First-principles data

DFT (PBE) predicts that BAs in I-4m2, tetragonal (-0.8% biaxial strain in the (001) plane) has a lattice parameter along the a axis of 3.381 angstrom and a lattice constant c of 4.831 angstrom.

DFT (PBEsol) gives the Cl_N defect (site 5 of 7) in Hf2ZrTi4N7 in I4mm, tetragonal (x_Cl = 14.3%) a lattice parameter along the a axis of 3.084 angstrom, a lattice constant c of 34.38 angstrom, a mean dopant-site bond length (CN = 6) of 2.758 angstrom and a per-atom volume change ΔV/V0 of 12.52 %.

DFT (PBE) gives Sr2MnFeO6 in Fm-3m, cubic a lattice parameter along the a axis of 7.712 angstrom.

DFT (PBEsol) gives the C_N defect (next to 3 V and 3 Zr) in Zr2VN3 in P-3m1, trigonal (on 1 of 12 sublattice sites) (remark: doubtful) a lattice parameter along the a axis of 3.145 angstrom, a lattice constant c of 7.535 angstrom, a mean dopant-site bond length (CN = 6) of 2.132 angstrom and a per-atom volume change ΔV/V0 of 0.739 %.